Within GGA-PBEsol, randomly placed N vacancies in Ta2N (P-3m1) (3.0 per 100 lattice sites, or 9% of the N sites) is found to have a minimum N–N nearest-neighbor distance of 3.01 Å, a minimum N–Ta nearest-neighbor distance of 2.12 Å and a minimum Ta–Ta nearest-neighbor distance of 2.80 Å.

Random vacancies on the W sublattice of W2N (#141) (6.2 defects per 100 lattice sites, i.e. 9% of the W sublattice) was studied in GGA-PBEsol, where its minimum N–N nearest-neighbor distance equals 2.59 Å, its minimum N–W nearest-neighbor distance equals 1.92 Å and its minimum W–W nearest-neighbor distance equals 2.59 Å.

Randomly distributed N interstitials in Al3Sc (#221) (12.0 for every 100 atomic sites of the perfect crystal) was studied in GGA-PBEsol, where its minimum N–N nearest-neighbor distance equals 2.82 Å, its minimum N–Sc nearest-neighbor distance equals 2.09 Å, its minimum N–Al nearest-neighbor distance equals 1.95 Å, its minimum Sc–Sc nearest-neighbor distance equals 3.70 Å, its minimum Sc–Al nearest-neighbor distance equals 2.75 Å and its minimum Al–Al nearest-neighbor distance equals 2.81 Å.

Within GGA-PBEsol, random vacancies on the N sublattice of HfN (#225) (5.8 defects per 100 lattice sites, i.e. 12% of the N sublattice) is found to have a minimum N–N nearest-neighbor distance of 3.13 Å, a minimum N–Hf nearest-neighbor distance of 2.17 Å and a minimum Hf–Hf nearest-neighbor distance of 3.06 Å.

Random vacancies on the Mo sublattice of Mo2N (#141) (12.0 defects per 100 lattice sites, i.e. 18% of the Mo sublattice) was studied in GGA-PBEsol (remark: the perfect host distorts too; even the perfect host changes shape in PBEsol, so it may not keep this structure), where its minimum N–N nearest-neighbor distance equals 2.56 Å, its minimum N–Mo nearest-neighbor distance equals 1.84 Å and its minimum Mo–Mo nearest-neighbor distance equals 2.53 Å.